{"compound": "amorphous In-Zn oxide (In:Zn = 1:2)", "system": "Zn atom (bonded to 4 O; to 5 O without the defect; 2.11 Å from the defect) at an O vacancy with one H 2.5 Å away (charge -1; as H on metal; the missing O was bonded to 1 In and 3 Zn; the metals nearest to the vacant site are In at 1.6 Å, Zn at 1.8 Å, Zn at 1.8 Å, Zn at 2.1 Å and In at 3.4 Å)", "method": "r2SCAN", "remark": "such values missed their lab check; a learned potential made the glass; it may ionize in a larger cell; metals trap two of the electrons, and in HSE06 such forms are almost never as stable as charge +1", "quadrupole coupling C_Q of ⁶⁷Zn [MHz]": -9.5, "field-gradient asymmetry η": 0.57}